Calculations on the reaction Zn-O + NH3 → Zn-NH2 + H-O of one molecule with one Zn-O bond in Zn2SiO4 glass (at one 1.98 Å bond picked as typical, with the attacked Zn bonded to 4 O, and the leaving O to 1 Si and 2 Zn at angles of 100° and 121° to the bond, with the molecule beside it, before it reacts) with r²SCAN+rVV10 (remark: a learned potential made the glass; other bonds change too) yield a net charge on the attacked Zn by Bader partitioning of 1.32 e, a QTAIM charge of the leaving O atom of -1.49 e, a q_Bader(N of the molecule) of -1.29 e and an atoms-in-molecules (AIM) net charge of the transferred hydrogen of 0.48 e.